Calculated properties

BaSrZr2O6 (Amm2), -2% biaxial strain in the (100) plane | SevenNet-0+D3(BJ) (machine-learned potential) | atomic volume: 14.4 Å³/atom
tetragonal intermetallic TaAu5 (P4/mmm), -0.75% axial strain in the [100] direction | OFR2 | atomic volume: 17.1 Å³/atom
trigonal Al2Ga4As3Sb3 (P3m1), (0001) plane strained biaxially by +1.5% | PBEsol | atomic volume: 26.4 Å³/atom
rhombohedral Ga4B3As7 (R3m), (0001) plane strained biaxially by +1% | PET-OMAD-S+D3(BJ) (machine-learned potential) | atomic volume: 18.4 Å³/atom